First-principles data

Crystal	Theory	Remark	Thermochemical threshold energy at 0 K [eV]
gas-phase dissociative ionization e⁻ + Sc(allyl)3 → Sc(allyl)2 + allyl⁺ + 2 e⁻	B2GP-PLYP-D3(BJ)//ωB97X-D3(BJ)	not checked against measurements	11.14
gas-phase dissociative electron attachment e⁻ + LaEt2(OH) → LaEt(OH)⁻ + C2H5	ωB97M-V//ωB97X-D3(BJ)	not checked against measurements	2.05